At the r²SCAN level, V₂CrNi₉ (space group P4/mmm) shows a magnetization M of 0.36 Bohr magnetons per atom.
At the r²SCAN level, La₁₅GdO₂₄ (space group C2) shows a magnetization M of 0.17 Bohr magnetons per atom.
According to r2SCAN+rVV10, Mg₄MnTe₄Se (space group I4̄) has a magnetization M of 0.00 Bohr magnetons per atom.
According to r2SCAN+rVV10, Na₃PuTi₂Te₆ (space group C2/m) has a magnetization M of 0.58 Bohr magnetons per atom.
At the r2SCAN+U level, Na₂Li₂MoO₄ (space group P1̄) shows a magnetization M of 0.00 Bohr magnetons per atom.
At the r²SCAN level, BaIr₂Cu (space group R3m) shows a magnetization M of 0.25 Bohr magnetons per atom.
According to r2SCAN+U+rVV10, K3InCr2Cl9 (space group P-3m1) has a magnetization M of 0.00 Bohr magnetons per atom.
According to r²SCAN, Ba₃CrPu₂O₉ (space group P3̄m1) has a magnetization M of 0.27 Bohr magnetons per atom.